DFT results

ZnC2O4N4H6 [Pc] | r2SCAN+rVV10 | shear modulus: 16.3 GPa | Young's modulus: 41.4 GPa | Poisson ratio: 0.27 | density: 2.58 g/cm³ | hydrostatic bulk modulus: 25.1 GPa | universal anisotropy index: 1.2
Sc₄NiPdCu₂ [R-3m] | r2SCAN | shear modulus: 40.2 GPa | Young's modulus: 107 GPa | Poisson ratio: 0.33 | density: 5.82 g/cm³ | hydrostatic bulk modulus: 107 GPa | universal anisotropy index: 0.07
ScGaAl [P63/mmc] | r2SCAN | shear modulus: 69.9 GPa | Young's modulus: 167 GPa | Poisson ratio: 0.20 | density: 4.44 g/cm³ | hydrostatic bulk modulus: 89.5 GPa | universal anisotropy index: 0.33
Ba2Se3S [P1] | r2SCAN+rVV10 | shear modulus: 13.1 GPa | Young's modulus: 35.1 GPa | Poisson ratio: 0.34 | density: 4.69 g/cm³ | hydrostatic bulk modulus: 35.8 GPa | universal anisotropy index: 1.1
C10H10BaO8S2 [C2/c] | r2SCAN+rVV10 | shear modulus: 10.3 GPa | Young's modulus: 27.5 GPa | Poisson ratio: 0.33 | density: 2.38 g/cm³ | hydrostatic bulk modulus: 19.5 GPa | universal anisotropy index: 6.6
CsLaTe2 [R-3m] | r2SCAN+rVV10 | shear modulus: 15.3 GPa | Young's modulus: 38.9 GPa | Poisson ratio: 0.27 | density: 5.10 g/cm³ | hydrostatic bulk modulus: 28.0 GPa | universal anisotropy index: 1.2
V₃Ru₄Ge [R-3m] | r2SCAN | shear modulus: 110 GPa | Young's modulus: 289 GPa | Poisson ratio: 0.31 | density: 9.79 g/cm³ | hydrostatic bulk modulus: 250 GPa | universal anisotropy index: 0.08
C40 TaGe₂ | r2SCAN | shear modulus: 116 GPa | Young's modulus: 282 GPa | Poisson ratio: 0.21 | density: 11.3 g/cm³ | hydrostatic bulk modulus: 161 GPa | universal anisotropy index: 0.12 [measured: density 11.392 g/cm³ (CrSi2 type, X-ray density)]
NiGaGe [F-43m] | r2SCAN | shear modulus: 45.5 GPa | Young's modulus: 121 GPa | Poisson ratio: 0.33 | density: 7.51 g/cm³ | hydrostatic bulk modulus: 120 GPa | universal anisotropy index: 0.15
Y2RuSi [Amm2] | r2SCAN | shear modulus: 33.3 GPa | Young's modulus: 88.9 GPa | Poisson ratio: 0.33 | density: 5.81 g/cm³ | hydrostatic bulk modulus: 88.3 GPa | universal anisotropy index: 0.86
La₃Re₂O₁₀ [C2/m] | r2SCAN | shear modulus: 57.2 GPa | Young's modulus: 150 GPa | Poisson ratio: 0.31 | density: 7.87 g/cm³ | hydrostatic bulk modulus: 128 GPa | universal anisotropy index: 0.68
VNi12Sn3 [P4/mmm] | r2SCAN | shear modulus: 92.7 GPa | Young's modulus: 240 GPa | Poisson ratio: 0.30 | density: 9.52 g/cm³ | hydrostatic bulk modulus: 197 GPa | universal anisotropy index: 0.31
Sc₅RuGa₄ [P4/mmm] | r2SCAN | shear modulus: 44.9 GPa | Young's modulus: 116 GPa | Poisson ratio: 0.30 | density: 5.53 g/cm³ | hydrostatic bulk modulus: 93.4 GPa | universal anisotropy index: 3.2
Ba₇Ir₁₂B₁₂ [R-3m] | r2SCAN | shear modulus: 46.1 GPa | Young's modulus: 122 GPa | Poisson ratio: 0.32 | density: 9.91 g/cm³ | hydrostatic bulk modulus: 115 GPa | universal anisotropy index: 1.5
K₂CeMnO₄ [P2/m] | r2SCAN+U | shear modulus: 39.5 GPa | Young's modulus: 102 GPa | Poisson ratio: 0.30 | density: 4.51 g/cm³ | hydrostatic bulk modulus: 82.9 GPa | universal anisotropy index: 0.29
Pd₅AlSb [P4/mmm] | r2SCAN | shear modulus: 60.8 GPa | Young's modulus: 162 GPa | Poisson ratio: 0.33 | density: 9.83 g/cm³ | hydrostatic bulk modulus: 158 GPa | universal anisotropy index: 0.72